Simulation summary

r2SCAN meta-GGA gives the (10-11) surface of CuCo4 (R-3m) (film 6.4 angstroms in thickness) a N(E) within ~0.2 eV of EF of 0.756 states/eV per atom, a spin polarisation of the electronic states near the Fermi level of -62.26 % and a highest spin moment of any atom of 2.087 Bohr magnetons. HSE06 hybrid DFT predicts that the (11-20) surface of AlZnHf4N2 (P-6m2) (film 4.8 angstroms in thickness) has a N(E) within ~0.2 eV of EF of 0.539 states/eV per atom. DFT (PBEsol) gives the (11-20) surface of AgCo2Ir (R-3m) (film 5.3 angstroms in thickness) a N(E) within ~0.2 eV of EF of 1.066 states/eV per atom, a spin polarisation of the electronic states near the Fermi level of -33.55 % and a highest spin moment of any atom of 1.886 Bohr magnetons. DFT (PBEsol) predicts that the (111) surface of Y2FeGa6 (Fm-3m) (9.9 Å film) has a N(E) within ~0.2 eV of EF of 0.532 states/eV per atom and a highest spin moment of any atom of 1.920 Bohr magnetons. r2SCAN meta-GGA gives the (100) surface of Pd2LaMg2 (I4/mmm) (film 8.2 angstroms in thickness) a N(E) within ~0.2 eV of EF of 0.449 states/eV per atom. r2SCAN+D3(BJ)-ATM gives the (110) surface of Hf3Pd5 (P4/mmm) (7.2 Å film) (remark: doubtful) a N(E) within ~0.2 eV of EF of 0.527 states/eV per atom. HSE06 hybrid DFT predicts that the (101) surface of Sc5Si3 (I4/mcm) (film 9.5 angstroms in thickness) has a N(E) within ~0.2 eV of EF of 0.597 states/eV per atom. DFT (PBEsol) predicts that the (10-10) surface of Sn6MgBa2 (P-3m1) (film 12.0 angstroms in thickness) (remark: doubtful) has a N(E) within ~0.2 eV of EF of 0.404 states/eV per atom. DFT (PBEsol) predicts that a (110) film of Sr4Mg3Zn2 (about 8 Å thick (on the ordered crystal's own axes), with Ga for the outermost Zn) has a N(E) within ~0.2 eV of EF of 1.067 states/eV per atom. DFT (PBEsol) predicts that the (001) surface of Mo2Hf2C3 (C2/m) (film 5.2 angstroms in thickness) has a N(E) within ~0.2 eV of EF of 0.695 states/eV per atom. HSE06 hybrid DFT predicts that the (001) surface of LaPt2Ge (Cmcm) (12.5 Å film) has a N(E) within ~0.2 eV of EF of 0.341 states/eV per atom. DFT (PBEsol) predicts that the (110) surface of Zr3GeO (Cmcm) (film 10.1 angstroms in thickness) has a N(E) within ~0.2 eV of EF of 0.729 states/eV per atom. DFT-LDA gives a nanosheet of SnVS4 (C2/m) (2-layer slab) a N(E) within ~0.2 eV of EF of 0.406 states/eV per atom, a spin polarisation of the electronic states near the Fermi level of 58.18 % and a highest spin moment of any atom of 0.832 Bohr magnetons. DFT-LDA predicts that AgSrBa2 (R3m) has a N(E) within ~0.2 eV of EF of 1.209 states/eV per atom and an average Fermi velocity of 2.348 10⁵ m/s. PBEsol+SOC predicts that Pt6IrFe (I4/mmm) has a N(E) within ~0.2 eV of EF of 0.926 states/eV per atom, a highest spin moment of any atom of 3.071 Bohr magnetons and a maximum absolute m_orb over all atomic sites of 0.048 Bohr magnetons. DFT (PBEsol) predicts that the (10-10) surface of GaCu2AgSc4 (R-3m) (film 5.4 angstroms in thickness) has a N(E) within ~0.2 eV of EF of 0.897 states/eV per atom. HISS predicts that Mn3MoTi2 (P4/mmm) has a N(E) within ~0.2 eV of EF of 0.265 states/eV per atom, a spin polarisation of the electronic states near the Fermi level of -27.91 % and a highest spin moment of any atom of 1.296 Bohr magnetons. vdW-DF3-opt2 predicts that Zn3Ni2Rh (P4/mmm) has a N(E) within ~0.2 eV of EF of 0.344 states/eV per atom. DFT (PBEsol) gives the (100) surface of NiLa3 (Pnma) (film 10.5 angstroms in thickness) a N(E) within ~0.2 eV of EF of 1.372 states/eV per atom. DFT-LDA gives the (11-20) surface of Sc2YN (R-3m) (film 8.1 angstroms in thickness) a N(E) within ~0.2 eV of EF of 1.086 states/eV per atom. HSE06 hybrid DFT predicts that the (100) surface of YbCu2Si2 (I4/mmm) (3.9 Å film) (remark: doubtful) has a N(E) within ~0.2 eV of EF of 0.522 states/eV per atom. r2SCAN meta-GGA predicts that the (10-11) surface of Ru (film 6.1 angstroms in thickness) has a N(E) within ~0.2 eV of EF of 1.394 states/eV per atom. BEEF-vdW predicts that a sheet of LaBr2 (R3m) (2 layers) has a N(E) within ~0.2 eV of EF of 1.607 states/eV per atom. r2SCAN meta-GGA gives CaRh2Al2 (P4/mbm) a N(E) within ~0.2 eV of EF of 0.290 states/eV per atom.